AM05 gives GaBNP (R3m, no. 160) (remark: doubtful: it includes the strain energy of another functional's geometry) an E_form of -0.4 eV/atom.
WC gives the rock-salt NaCl(110) surface (Fm-3m, no. 225) (5.9 Å film) an E_vac − E_VBM of 6.0 eV. Measurements on NaCl (Fm-3m) find an ionisation energy of 9 eV.
PBE predicts that an atomically thin sheet of ZrTiTe₂Se₂ has an E_vac − E_F of 5.0 eV.
PBEsol predicts that neutral antisite Si on the Ge sublattice (site 7 of 8) in SnSi₇Ge₈ (Pm, no. 6) (32-atom cell) has a mean radial displacement of the defect's first coordination shell (positive outward) of -0.030 Å and a greatest distance moved by any host atom of 0.035 Å.
r²SCAN+D3(BJ) predicts that Pb replacing Al in Ga₃AlN₄ (P-43m, no. 215) (1 in 4) has a cell spin magnetic moment of 0.969 μ_B and a largest local magnetic moment (spin contribution) of 0.110 μ_B.
MEAM (force field) gives L10 PdNi (remark: without LO-TO splitting) a highest phonon wavenumber at q = 0 (without LO–TO splitting) of 244 cm⁻¹.
PBEsol gives the NiAs-type AuSn(10-10) surface (15.0 Å film) a mean nearest-neighbour (NN) spacing of 2.791 Å, a distance between the top and bottom atomic planes of the slab of 13.41 Å and a minimum interatomic distance of 2.750 Å.
LDA gives a neutral O interstitial in WMoS3Se (P3m1) (24-atom cell, from the pure elements) (remark: doubtful: it includes the strain energy of another functional's geometry) a formation energy E_f of 0.9 eV.